DFT results

Crystal	Space group	Case	Method	Average electron effective mass [m₀]
2H-SnS2	P-3m1	+1.6% biaxial strain in the (0001) plane, other dimensions held	PBE+D3(BJ)	0.41